Computed values

Calculations on the gas-phase ligand-exchange TS for NbF5 + In(CH3)3 → Nb(CH3)F4 + In(CH3)2F (singlet pathway, elementary step 2 of 2) with ωB97X-D3(BJ) yield an In-F bond distance (bond that forms during the reaction) of 2.12 Å and an In-F Mayer bond order (bond formed by the reaction) of 0.36.

With r2SCAN+rVV10//rev-vdW-DF2, we obtain for the reaction Hf(NH2)Cl2* → Hf(NH)Cl2* + H* on Hf/N-terminated HfN(100) (remark: the same calculation in rev-vdW-DF2 missed its lab check; the barrier may be too low, as DFT didn't follow the whole path) a reaction barrier measured from the adsorbed reactant of 0.69 eV.